Computed values

We ran GGA-PBEsol on ordered MgTe0.125S0.375Se0.5 in R-3m and found that its electron effective mass m* is 0.29 m_e.
We ran GGA-PBE on In2Ga2SbP3 in Fmm2 and found that its electron effective mass m* is 0.05 m_e.
When Sc2FeCoO6 (scandium iron cobalt oxide) in R3 is calculated with GGA-PBEsol, the electron effective mass m* is 5.14 m_e.
When ZnCd7Te8 in P3m1 is calculated with r²SCAN, the electron effective mass m* is 0.10 m_e.
We ran r²SCAN on Al5P3Sb2 in I-4m2 (remark: doubtful) and found that its electron effective mass m* is 0.49 m_e.
When Pd1 Pt3 S4 Se4 in P-1 is calculated with GGA-PBEsol, the electron effective mass m* is 0.59 m_e.
When a 2D sheet of Bi1 Sb3 Te6 in Pm (2 layers) is calculated with PBE+D3(BJ), the electron effective mass m* is 0.09 m_e.
When ordered GaTe0.125S0.125Se0.75 in Cm is calculated with PBE+D3(BJ), the electron effective mass m* is 0.12 m_e.